Calculated properties

PET-MAD-S 1.6 (machine-learned potential) run on B7 N4 P3 [I4̄m2, no. 119] (remark: without LO-TO splitting) finished: maximum zone-center phonon frequency (no LO-TO splitting) = 1083 1/cm